DFT results

AgI [F-43m]
functional: r2SCAN+rVV10
formation energy per atom: -0.25 eV per atom
measured: formation enthalpy -14.91 kcal/mol, or -0.3233 eV/atom (zinc blende (γ))

RbNaI2 [R-3m, rhombohedral]
functional: DD-RSH-CAM with spin-orbit coupling
calculated DD-RSH-CAM minimum direct gap minus fundamental gap: 0.00 eV